B2GP-PLYP-D3(BJ)//ωB97X-D3(BJ) gives the gas-phase dissociative ionization e⁻ + HfMeF2 → HfMeF⁺ + F + 2 e⁻ (remark: not checked against measurements) a reaction threshold energy from thermochemistry at 0 K of 13.73 eV.
rev-vdW-DF2//r2SCAN+rVV10 predicts that the reaction O-H* + MoCl5 → O-MoCl4* + HCl at a full inhibitor layer of butylsilane (bound by SiH3(nBu) + H* → SiC4H11* + H2; 2.7 per nm²) on a-Al<sub>2</sub>O<sub>3</sub> slab with 7.2 surface OH per nm² (1.11 nm² surface unit cell) (remark: not checked against measurements; an unconfirmed saddle; one patch of a glass that a learned potential made; the slab has a lower form) has a transition-state level, with the zero of energy at the separated reactants of 0.28 eV, a surface reaction barrier starting from the adsorbed state of 1.16 eV and an inhibitor-induced shift in transition-state energy (inhibited minus uninhibited surface, each at its best site) of 1.29 eV.
harmonic transition-state theory on r2SCAN+rVV10//rev-vdW-DF2 predicts that the reaction MoCp(CO)2(NO)* + O* → MoCp(CO)(NO)* + CO2* on Mo(321) (remark: the same calculation in rev-vdW-DF2 missed its lab check on barriers; only an estimate, as no saddle converged; further bonds break past the saddle) has a common logarithm of the rate constant of the forward reaction in s⁻¹ per site, at 200 °C and unit coverages of -13.0, a common logarithm of the rate constant of the forward reaction in s⁻¹ per site, at 300 °C and unit coverages of -8.0, a common logarithm of the rate constant of the forward reaction in s⁻¹ per site, at 400 °C and unit coverages of -4.6 and a log10 of the reverse rate coefficient in s⁻¹ per surface site at 300 °C, for unit coverages of the reacting species of 0.7.
DFT (r2SCAN) gives an O atom (bonded to 3 In and 1 Zn; 3.63 Å from the defect) at an O vacancy (charge 0; the missing O was bonded to 2 Ga and 1 Zn; nearest metals Zn at 1.5 Å, Ga at 1.5 Å, Ga at 2.6 Å, In at 3.3 Å and In at 3.8 Å) in amorphous InGaZnO4 of low density (5.24 g/cm³) (remark: such values missed their lab check; a learned potential made the glass; includes a lasting rearrangement of the glass) a ¹⁷O quadrupole coupling C_Q (eQV_zz/h) of 3.63 MHz and a η (EFG) of 0.70.